We ran WC on PtRh(10-11) (space group R-3m) (slab thickness = 4.7 Å) (remark: doubtful: it includes the strain energy of another functional's geometry) and found that its surface energy is 2.5 J/m2.
We ran GGA-PBEsol on Mn7Fe (space group Fm-3m) and found that its density of states within about 0.4 eV of the Fermi level is 1.395 states/eV per atom, its spin polarisation near the Fermi level is -5.69 % and its largest spin moment on one atom is 1.251 μB.
When Ge substituting for Al (8-fold site) in HfNi4Al3 (space group R-3m) (1 in 12) is calculated with SOGGA (remark: doubtful: it includes the strain energy of another functional's geometry), the substitution energy is 0.8 eV.
When a neutral Sb vacancy (site 1 of 2) in In2PSb (space group P-3m1) (36-atom cell) is calculated with GGA-PBEsol, the density of states within about 0.4 eV of the Fermi level is 0.405 states/eV per atom.